Calculated properties

When V_F-Y_Ca in α-CaF₂ (in its lowest form at each charge) is calculated with DFT-HSE06 (remark: not checked against measurements), the transition level ε(+/0) measured from the VBM is 7.64 eV, the pressure coefficient of the (+1/0) transition level relative to the valence band maximum is 17 meV/GPa and the pressure coefficient of the depth of the (+1/0) charge transition level below the conduction band edge is 59 meV/GPa.

When the aqueous oxidation of the Si-Si bond of SiH(OH)-SiH2 in the ring SiH(OH)(SiH2)5 (a cluster model of amorphous silicon) by peracetic acid (3 further explicit waters, etchant at 1 mol/L, multistep oxidation) is calculated with PBE0-D3(BJ)/SMD//B3LYP-D4 (remark: this method missed its lab check), the G(reactant complex) − G(separated reactants) at 25 °C is 14.5 kJ mol⁻¹, the ΔG of the adduct intermediate with respect to the separate reactants at 25 °C is 66.1 kJ mol⁻¹, the ΔG(isolated reactants → TS2) at 25 °C (Si-O forms while Si-Si and O-O break in TS2) is 70.9 kJ mol⁻¹ and the Gibbs energy ΔG of the post-reactive complex relative to the reactants at infinite separation (25 °C) is -481.9 kJ mol⁻¹.

We ran DFT-r2SCAN on an ordered alloy with indium at a site fraction x = 1/16 on the germanium sublattice of Ge (Fd3̄m) (neutral Ge15In cell of symmetry F-43m, in tension along [111], other stresses relaxed) and found that its ΔV/V0 at 1% tensile strain is 0.5 %, its ΔV/V0 at 2.5% tensile strain is 1.4 %, its ΔV/V0 at 5% tensile strain is 3.0 %, its ΔV/V0 at 7.5% tensile strain is 4.8 %, its ΔV/V0 at 10% tensile strain is 6.7 % and its ΔV/V0 at 12.5% tensile strain is 8.6 %.

We ran ωB97M-V/SMD//B3LYP-D4 on Ge-Ge bond cleavage in GeH₂(GeH₃)-GeH₃ (a cluster model of germanium) by OH⁻ in aqueous solution (no further explicit waters, etchant at 1 mol/L, associative path) (remark: this method missed its lab check; with so few waters the barrier may be far off; ωB97M-V's barriers for Ge and SiGe are far above those from measured etch rates) and found that its gas-phase electronic contribution to the activation free energy at 25 °C is -125.4 kJ mol⁻¹, its implicit solvation contribution to the free energy barrier at 25 °C is 179.2 kJ mol⁻¹, its ΔZPE‡ at 25 °C is -8.4 kJ mol⁻¹, its thermal enthalpy term ΔH‡_therm of the Gibbs energy of activation at 25 °C is -1.2 kJ mol⁻¹ and its −TΔ‡S (25 °C) is 28.2 kJ mol⁻¹.

When Pd on Zn's site in wurtzite ZnO (P63mc) (charge -1, spin 1/2, about Cs symmetry, nucleus: Pd with 3 O at 2.10 to 2.31 Å, part of the defect and with the most spin) is calculated with DFT-HSE06 (remark: transition-metal guests' couplings missed their lab check; the orbital term is left out, and may be large), the ¹⁰⁵Pd isotropic hyperfine coupling constant A_iso is -29.4 MHz and the anisotropic hyperfine parameter b for ¹⁰⁵Pd (A∥ = a + 2b) is 37.9 MHz.

When Y on Hf's site next to Y on Hf's site in HfO2 (Pca21) (charge -1, spin 1/2, about C1 symmetry, nucleus: Hf with 7 O at 2.03 to 2.28 Å, 4.51 Å from the atom with the most spin) is calculated with DD-PBE0 on HSE06 geometries (remark: this charge is never the stable one; the electron may be partly the host's own; the isotropic part lacks core polarization), the ¹⁷⁷Hf isotropic hyperfine parameter a_iso is 2.37 MHz and the ¹⁷⁷Hf dipolar HFC A_dip (A∥ = A_iso + 2A_dip) is 2.25 MHz.

When an ordered monolayer of the carboxylic acid C7H6O2 (R-COOH → RCOO* + ½ H2, R = phenyl) on pristine (110) facet of Ta (3.72 molecules per nm², 2 per cell) is calculated with rev-vdW-DF2 (remark: this kind of calculation missed its lab check; such tilts were far too large; a carboxylate has bent over, and binds through its carbon too), the mean chain tilt from the substrate normal is 27.5 deg.

When the reaction AsH3(g) + Cl* → AsH2* + HCl(g) (exchange with a surface group; the molecule's H atom bonds to the surface group's Cl atom, and the rest of the molecule stays on the surface) at a surface Ga atom on otherwise clean GaP(110) (a neighbouring P bears H, 1.25 nm² cell) is calculated with r2SCAN+rVV10 (remark: not checked against measurements; the barrier may be largely the molecule's release from another site), the intrinsic activation energy (adsorbed state to transition state) is 1.38 eV, the transition-state energy relative to the separated reactants is 0.41 eV, the reverse energy barrier from the product state before desorption is 0.03 eV and the largest energy rise from any state to any later state along the reaction coordinate, including product desorption is 1.80 eV.

We ran r2SCAN+rVV10 on the band of the Ge-O stretch of OH bonded to Ge (mixed with the torsion of OH bonded to Ge; one mode per cell) at the reacting site after the step Ge-O-H* + HfCl4 → Ge-O-HfCl3* + HCl (earlier: GeCl4 binds at O-H and loses Cl as HCl, then H2O replaces the grafted group's Cl with OH, releasing HCl (three times)) on alpha-cristobalite SiO₂ (101) surface carrying 4.9 × 10¹⁴ single silanols/cm² (1.6 nm² cell) (remark: the product may have lower forms) and found that its average bond length for the stretching mode is 1.737 Å and its Cartesian interatomic force constant along the bond is 25.8 eV/Å².

We ran harmonic transition-state theory on RPBE//rev-vdW-DF2 on the dissociation of adsorbed CH₃OH into adsorbed CH₂OH and H on the Rh(111) surface precovered with 1.9 MeCp ligands per nm² (1.57 nm² cell) and found that its log10 k_fwd (s⁻¹) at 200 °C is 3.5, its log10 k_fwd (s⁻¹) at 300 °C is 4.9, its log10 k_fwd (s⁻¹) at 400 °C is 5.9 and its base-10 logarithm of the per-site reverse rate constant in s⁻¹ at 300 °C and unit coverages is 8.7.

When a single Sn adatom on W(110), with half a layer of O in threefold hollows (2×1) (unreacted with the surface) is calculated with DFT-PBEsol (remark: the same calculation in r2SCAN+rVV10 missed its lab check; the program warned about an electronic state), the energy required to remove the adatom from the surface to vacuum as a free atom is 3.72 eV.

When interstitial Ag in amorphous Ir₄₅Ta₅₅ (relaxed from the largest voids, mean over sites) is calculated with DFT-r2SCAN (remark: a learned potential made the glass), the net Bader charge on Ag in the relaxed resting position is -0.47 e, the volume assigned to silver at rest by Bader partitioning of the charge density is 16.8 Å3, the local magnetic moment of Ag in the relaxed position is 0 Bohr magnetons and the minimum interatomic distance to Ag at its resting site is 2.64 Å.

When Os on Mg's site in MgO (Fm-3m) (net spin 3 μB at charge +3 and 2 μB at charge +2) is calculated with DFT-r2SCAN (remark: such barriers missed their lab check, and real ones can be far lower), the classical hole trapping barrier from configuration-coordinate potential energy curves, defect charge +2 before capture is 0.01 eV and the Marcus hole-capture barrier, q = +2 is 0.01 eV.

We ran r2SCAN on HSE06 geometries on F_C-C_Si in 4H-SiC (4H polytype, charge 0, spin 1/2, on the hexagonal site of Si and the quasi-cubic site of C, about Cs symmetry, nucleus: C with 1 C at 1.57 Å and 3 Si at 1.91 to 2.00 Å, 1.57 Å from the atom with the most spin) (remark: in a test radical the isotropic part was over 25% off the all-electron value) and found that its ¹³C Fermi contact term a is -22.7 MHz and its b(¹³C) (where A∥ = a + 2b) is 0.51 MHz.

We ran rev-vdW-DF2 on atomic F adsorbed on Si-terminated MnP-type RhSi(011) (axes b < a < c) precovered with 15.2 Si per nm² (1.58 nm² cell) and found that its shortest F–Si bond length between adsorbate and surface is 1.63 Å.

When the Sr₄Zr₃O₁₀ member of the Ruddlesden-Popper homologous series ((001) film at +2% biaxial strain, space group P21/c, the ideal Ruddlesden-Popper cell's axes a ≤ b) is calculated with DFT (LDA) (remark: the same calculation in r2SCAN+rVV10 missed its lab check; the Ruddlesden-Popper cell can't hold tilts that may lower it; r2SCAN+rVV10 missed a lab check of how strain shifts anatase's soft mode), the frequency of the soft mode polarized along a is 119 cm^-1, the soft-mode wavenumber along b is 119 cm^-1, the polar soft-mode frequency ωSM along c is 150 cm^-1, the soft-mode fraction of the ionic dielectric tensor component ε_ion,aa is 0.39, the fraction of the b-axis ionic permittivity due to the soft mode is 0.39 and the soft-mode fraction of the ionic dielectric constant along c is 0.20.